First-principles data

freestanding anatase (I41/amd) TiO<sub>2</sub> (101) slab with 6 cation layers, p(2×1), clean surfaces, 2 Sc on Ti sites plus 1 O vacancy per 39 Å², dopants one cation layer below the surface
functional: PBEsol on r2SCAN+rVV10 geometries
remark: not checked against measurements
solution energy (taking up bixbyite Sc2O3 and giving off rutile TiO2): 0.921 eV per Sc
doping-induced change in the vacuum level difference (dopant-side surface minus opposite surface): -0.46 eV

a free-standing (0001) film of 7 cation layers cut from wurtzite (P63mc) GaN, 2×2 cell, with 3 × (OH⁻ added on the positive face and H⁺ added on the negative face), doped with 1 Sc for Ga per 35 Å² cell, dopants in the outermost cation layer at the polarization's positive face
functional: one-shot HSE06 on r2SCAN+rVV10 orbitals and geometries
remark: not checked against measurements
solution energy (taking up rock-salt ScN and giving off wurtzite GaN): -0.922 eV per Sc

free-standing (-111) slab of monoclinic (P21/c) ZrO<sub>2</sub> with 6 cation layers, clean surfaces, 2 Sc substituting for Zr and 1 O vacancy per 44 Å² cell, dopants in the surface cation layer
functional: one-shot HSE06 on r2SCAN+rVV10 orbitals and geometries
remark: not checked against measurements
E<sub>sol</sub>(Sc), bixbyite Sc<sub>2</sub>O<sub>3</sub> consumed, monoclinic ZrO<sub>2</sub> released: 0.164 eV per Sc

a free-standing (100) film of 6 cation layers cut from polar orthorhombic (Pca21) Hf0.5Zr0.5O2, polar axis c, Hf and Zr in alternate planes, 1×2 cell, bare, doped with 2 Sc for Hf and 1 O vacancy per 51 Å² cell, dopants in the second cation layer at the face with the lower vacuum level before doping
functional: PBEsol on r2SCAN+rVV10 geometries
remark: not checked against measurements; the doped film is only metastable
E<sub>sol</sub>(Sc), bixbyite Sc<sub>2</sub>O<sub>3</sub> consumed, monoclinic HfO<sub>2</sub> released: 0.420 eV per Sc
ΔE<sub>vac</sub>(doped) − ΔE<sub>vac</sub>(undoped), both taken as the originally higher-E<sub>vac</sub> face minus the originally lower one: 0.19 eV